compound	symmetry	case	theory	DOS within ~0.2 eV of E_F [states/eV per atom]
Ti5MoCo4	P4/mmm	-1.5% isotropic strain within the (110) plane	rMS-RPBEl	0.958